Calculated properties

At the DFT-PBEsol level, Mg5S3SeTe (space group R3m) shows a harmonic average of the effective mass of holes over crystal directions of 0.448 m_0.
According to DFT-PBEsol, Cd₂GeSe₄ (space group No. 121) (remark: doubtful) has a harmonic average of the effective mass of holes over crystal directions of 0.301 m_0.
According to r²SCAN+D3(BJ)-ATM, YScGe2O7 (space group C2) has a harmonic average of the effective mass of holes over crystal directions of 1.830 m_0.
At the DFT-r2SCAN level, MgHgZn2Te2Se2 (space group C2) shows a harmonic average of the effective mass of holes over crystal directions of 0.300 m_0, a frequency of the highest optical mode at Γ in the computed cell of 296.5 cm-1 and a ΔE_mix vs. I4̄2m MgHgZn₂Se₄ and I4̄2m MgHgZn₂Te₄ of 9.778 meV atom⁻¹.
At the DFT-PBEsol level, Zn₃Te₂O (space group No. 36) shows a harmonic average of the effective mass of holes over crystal directions of 0.518 m_0, a modulus of rigidity (Hill average) of 27.88 GPa, a Young's modulus (Voigt–Reuss–Hill average) of 73.79 GPa, a frequency of the highest optical mode at Γ in the computed cell of 435.2 cm-1, a ΔE_mix vs. P63mc ZnO and P63mc ZnTe of 98.93 meV atom⁻¹ and a polycrystalline Poisson's ratio ν (Hill average) of 0.323.
According to DFT-PBEsol, Zn₅Se₂Te₃ (space group No. 119) has a harmonic average of the effective mass of holes over crystal directions of 0.190 m_0, a modulus of rigidity (Hill average) of 25.57 GPa, a Young's modulus (Voigt–Reuss–Hill average) of 66.47 GPa, an elastic tensor component C11 of 96.40 GPa and an elastic tensor component C12 of 26.19 GPa.
At the vdW-DF3-opt1 level, ZrTiSnS₆ (zirconium titanium tin sulfide) (space group No. 156) shows a harmonic average of the effective mass of holes over crystal directions of 0.847 m_0.
According to DFT-r2SCAN, Ca₂PtH₄ (calcium platinum hydride) (space group No. 139) has a harmonic average of the effective mass of holes over crystal directions of 0.336 m_0.
At the rev-vdW-DF2 level, Al₃CuSb₂Te₂ (space group No. 115) shows a harmonic average of the effective mass of holes over crystal directions of 0.221 m_0.
At the DFT-r2SCAN level, BaSrCa2S8 (space group P2) shows a harmonic average of the effective mass of holes over crystal directions of 0.679 m_0, a frequency of the highest optical mode at Γ in the computed cell of 467.7 cm-1 and a ΔE_mix vs. P2/c SrCaS₄ and P2/c BaCaS₄ of 3.910 meV atom⁻¹.
According to DFT-r2SCAN, AgZnInS₃ (silver zinc indium sulfide) (space group No. 8) (remark: doubtful) has a harmonic average of the effective mass of holes over crystal directions of 1.079 m_0.
At the DFT-r2SCAN level, La4TeSe3Cl4 (space group Fmm2) (remark: doubtful) shows a harmonic average of the effective mass of holes over crystal directions of 0.595 m_0.